{"formula": "single H atom adsorbed on Rh(110)", "xc": "transition-state theory on PBEsol", "remark": "the same calculation in r2SCAN+rVV10 missed its lab check on barriers", "rate per path of hopping in the easiest direction (25 °C) [s⁻¹]": 1.7e+11, "rate per path of hopping in the easiest direction (100 °C) [s⁻¹]": 4.2e+11}
{"formula": "BH2 on the hfac-covered Ru(0001) surface (1.3 hfac nm⁻²)", "case": "1.59 nm² cell, hfac: hexafluoroacetylacetonate", "xc": "rev-vdW-DF2", "remark": "this method missed its lab check on clean surfaces; the clean surface's cell may differ in width", "change in adsorption energy from the clean surface (positive if weaker) [eV]": -0.05}
{"formula": "the reaction SiF2I2* → SiFI2* + F* on Co/Si-terminated CoSi2(110)", "xc": "r2SCAN+rVV10//rev-vdW-DF2", "remark": "not checked against measurements", "reaction energy (each species adsorbed separately) [eV]": -0.90}
{"formula": "O on N's site near the interface of Al2O3 on GaN(0001)", "case": "3.5 Å into the GaN from interface 2, the N face, (000-1), of GaN against Al2O3, at a site bonded to 4 Ga", "xc": "HSE06", "remark": "one site in one model", "net spin moment (charge state +1) [μB]": 0.00, "length of the O atom's shortest bond, to Ga (charge state +1) [Å]": 2.007, "intrinsic atomic orbital (IAO) charge of the O atom (charge state +1) [e]": -0.70}
{"formula": "gaseous SbH2(iPr)", "case": "name: dihydrido(isopropyl)antimony", "xc": "binary-encounter-Bethe (BEB) theory on G0W0 levels//ωB97X-D3(BJ)", "remark": "not checked against measurements", "electron-impact ionization rate coefficient (Maxwellian electrons, kT = 2 eV) [m³/s]": 5.4e-16, "electron-impact ionization rate coefficient (Maxwellian electrons, kT = 3 eV) [m³/s]": 4e-15, "electron-impact ionization rate coefficient (Maxwellian electrons, kT = 5 eV) [m³/s]": 2.4e-14, "electron-impact ionization rate coefficient (Maxwellian electrons, kT = 10 eV) [m³/s]": 1.1e-13}
{"formula": "zinc-blende gallium(III) arsenide", "case": "Sn replacing As (Sn_As), charge +1, 2 unpaired electrons, no free-carrier scattering, 1e20 defects/cm³", "xc": "PBEsol (partly with r2SCAN force constants) + T-matrix and Boltzmann transport", "remark": "the same calculation in r2SCAN missed its lab check on dopants that give free carriers; the defect's scattering is probably a little low; leaves out scattering by the defect's spin or reorientation; rough, as its electronic state depends on the k-points", "lattice thermal conductivity at 300 K (with only the defect's force-constant change) [W/(m K)]": 23.5}
{"formula": "non-crystalline In-Ga oxide of metal composition In:Ga = 2:1", "case": "H atom (neighbours Ga at 1.74 Å (which has 3 O), In at 2.08 Å (5 O), In at 2.34 Å (5 O); nearest O at 2.61 and 2.75 Å) at an O vacancy holding two H (charge +2; as one H on metal and a hydroxyl; the missing O was bonded to 2 In and 1 Ga; nearest metals Ga at 1.9 Å, In at 2.2 Å, In at 2.2 Å, In at 3.4 Å and In at 3.7 Å)", "xc": "r2SCAN", "remark": "such values missed their lab check, which had only other elements; a learned potential made the glass", "quadrupole coupling C_Q of ²H [MHz]": 0.045, "field-gradient asymmetry η": 0.48}
{"formula": "the reaction C2H6* → C2H5* + H* on Si-terminated Mo5Si3(110)", "xc": "harmonic transition-state theory on RPBE//rev-vdW-DF2", "remark": "the barrier may be too low, as DFT didn't follow the whole path; the reactant is unbound in this method, so this means little", "log10 of the forward rate constant in s⁻¹ (200 °C)": -2.6, "log10 of the forward rate constant in s⁻¹ (300 °C)": -0.3, "log10 of the forward rate constant in s⁻¹ (400 °C)": 1.3}
{"formula": "pristine MgO (100) facet", "case": "surface Mg atom (bonded to 5 O, and to N of the adsorbate; 0.1 Å above the adsorbate-free surface's top heavy atom; one of 2 alike) beside intact adsorbed SiH2(NEt2)2, coverage 0.57 per nm²", "xc": "HSE06 ΔSCF on r2SCAN+rVV10 geometries", "remark": "its lab check passed, but had no case like this", "core-level Mg 2p3/2 binding-energy shift (relative to the substrate's own line) [eV]": 0.62}
{"formula": "α-gallium(III) nitride", "case": "B–Ca complex (B_Ga–Ca_Ga), charge -1, Cs symmetry, local vibrational mode: the 5th highest of 8 found about its light atoms, mostly of atoms other than the defect's B, in a phonon gap", "xc": "r2SCAN", "remark": "the structure may be metastable in r2SCAN", "share of the mode's kinetic energy (on an N 1.46 Å from the defect's B)": 0.48, "share of the mode's kinetic energy (on an N 1.56 Å from the defect's B, the higher in share of 2 such)": 0.12, "share of the mode's kinetic energy (on an N 1.56 Å from the defect's B, the lower in share of 2 such)": 0.11, "share of the mode's kinetic energy (on a nearby Ca)": 0.07, "share of the mode's kinetic energy (on a nearby N)": 0.02}
{"formula": "hydroxyl-terminated hexagonal La2O3(0001) with a surface OH density of 10.0 nm⁻²", "case": "O atom (in C3H7AlO; bonded to C and Al) of the adsorbed product of the step O-H* + O-AlMe(OiPr)* → (O)2Al(OiPr)* + CH4 (earlier: AlMe2(OiPr) monomer binds at O-H and loses Me as CH4), coverage 0.83 per nm²", "xc": "PBEsol ΔSCF on r2SCAN+rVV10 geometries", "remark": "not checked against measurements; one of several forms of this termination; the surface is metastable, as it has a lower form; the product may have lower forms; a little less sure, as it converged slowly", "core-level O 1s binding-energy shift (relative to O bonded to C and Al in gaseous AlMe2(OiPr)) [eV]": -1.87}
{"formula": "amorphous silicon nitride with excess silicon and 13 at.% incorporated H (SiN:H, simulated as Si52N56H16)", "case": "one NH3 molecule, at one cell's bottleneck, centred 1.57 Å from the nearest atom of the undisturbed glass, closest contact H to H 1.31 Å", "xc": "r2SCAN on r2SCAN+rVV10 geometries", "remark": "not checked against measurements; the glass is a bond-switching model; bonds of the glass change; for the intact gas, which may also react with the glass; the gas only turns or shifts at the saddle; a lower path may be missing", "barrier to permeation (highest point of the easiest path through the glass, relative to the free gas) [eV]": 3.47, "barrier to diffusion (highest point of the easiest path through the glass, relative to the lowest site) [eV]": 4.14}
{"formula": "AlH3* + NiCl2* -> AlH3Cl* + NiCl* on Al-terminated Ni2Al3 (10-11)", "xc": "r2SCAN+rVV10//rev-vdW-DF2", "remark": "the same calculation in rev-vdW-DF2 missed its lab check", "activation barrier from the separately adsorbed reactants [eV]": 0.67}
{"formula": "Si2H6(a) → SiH3SiH2(a) + H(a) on the Mo(110) surface with a preadsorbed bromine density of 3.6 atoms/nm²", "case": "1.12 nm² cell", "xc": "rev-vdW-DF2", "remark": "this method missed its lab check on clean surfaces' barriers; an adsorbate has partly split; it may split as it lands; a reactant or product has no intact minimum; further bonds break past the saddle", "activation barrier from the adsorbed reactant [eV]": 0.04}
{"formula": "reaction Si2H6* → 2 SiH3* on Si-terminated PtSi(011) (axes b < a < c) precovered with 3.8 CH2CHCH2 per nm²", "case": "1.58 nm² cell", "xc": "RPBE//rev-vdW-DF2", "remark": "not checked against measurements", "reaction energy (each species adsorbed separately) [eV]": -0.69}
{"formula": "gaseous SiH3(NSi2H6)", "case": "name: trisilylamine (TSA)", "xc": "binary-encounter-Bethe (BEB) theory on G0W0 levels//ωB97X-D3(BJ)", "remark": "not checked against measurements", "electron-impact ionization rate coefficient (Maxwellian electrons, kT = 2 eV) [m³/s]": 2.8e-16, "electron-impact ionization rate coefficient (Maxwellian electrons, kT = 3 eV) [m³/s]": 2.8e-15, "electron-impact ionization rate coefficient (Maxwellian electrons, kT = 5 eV) [m³/s]": 2e-14, "electron-impact ionization rate coefficient (Maxwellian electrons, kT = 10 eV) [m³/s]": 1.1e-13}